Simulation summary

r²SCAN with HSE06 band edges gives Ni incorporated on the Mg sublattice (Ni_Mg) in VMg₂N₃ (No. 36) (optimal growth conditions for forming the defect) (remark: further charges may be stable) a formation energy E_f of the defect with charge +2 for a Fermi level at the top of the valence band of 0.67 eV.
DFT-r2SCAN gives Ru₃Be on SiO₂ (remark: a learned potential made the glass) an unrelaxed W_sep of 1.282 J/m^2.
HSE06 + SOC gives AuYSrTe₃ (No. 11) a Seebeck coefficient S of the undoped material at 900 K along the principal axis of lowest conductivity of -5 μV K⁻¹.
r²SCAN with HSE06 band edges gives Ti incorporated on the Al sublattice (Ti_Al) in AlGaF₆ (No. 148) a (0/-1) acceptor level below the conduction band of 0.27 eV.
DFT-r2SCAN gives ZnMgY₃ (No. 63) an electric field gradient asymmetry η at the magnesium nucleus of 0.13, a Vzz at the Zn nucleus of 0.15 ×10²¹ V/m² and an electric field gradient asymmetry η at the zinc nucleus of 0.83.
r²SCAN+U gives Eu2Pt2In (C2/c) a magnetic ordering temperature in the mean-field approximation of 50 K, a Curie-Weiss temperature θCW of 50 K and a spin-wave bandwidth of 5.9 meV.
DFT-r2SCAN predicts that BaZnC₂N₄ (No. 61) has a dimensionless Fröhlich hole–phonon coupling constant of 5.63.
r²SCAN + SOC predicts that AlZnPt₂Co₂Ti₂ (No. 115) has a Co orbital moment for magnetization along the c axis of 0.036 μ_B, a Pt orbital moment for magnetization along the c axis of 0.022 μ_B and an orbital moment μL of Co for spins parallel to the a axis of 0.038 μ_B.
DFT-r2SCAN gives Pt₃NaB (No. 191) a Vzz at the Pt nucleus of 12.7 ×10²¹ V/m², an electric field gradient asymmetry η at the platinum nucleus of 0.52, a Vzz at the B nucleus of -0.18 ×10²¹ V/m², a magnitude of the B quadrupole coupling constant of 0.174 MHz and a highest ν_NQR(B) of 0.087 MHz.
DFT-r2SCAN predicts that Sn₄Cu₃CaO₁₂ (No. 204) (evaluated at temperature T = 300 K) has a phonon frequency below which 50% of the heat is carried of 61 cm⁻¹ and a phonon frequency below which 90% of the heat is carried of 212 cm⁻¹.
DFT-HSE06 predicts that O incorporated on the Bi sublattice (O_Bi) in Bi₂PdRuHf₂ (No. 122) has a (0/-1) acceptor level above the valence band of 0.00 eV, a (0/-1) acceptor level below the conduction band of 0.55 eV, a (-1/-2) double acceptor level above the valence band of 0.41 eV and a (-1/-2) double acceptor level below the conduction band of 0.14 eV.
HSE06 + SOC gives Ga₁₃Nb₅ (No. 65) a relaxation-time-normalized electrical conductivity of the undoped crystal parallel to the b axis at 300 K of 85 ×10¹⁸ per Ω m s, a relaxation-time-normalized electrical conductivity of the undoped crystal parallel to the b axis at 600 K of 85 ×10¹⁸ per Ω m s and a relaxation-time-normalized electrical conductivity of the undoped crystal parallel to the b axis at 900 K of 85 ×10¹⁸ per Ω m s.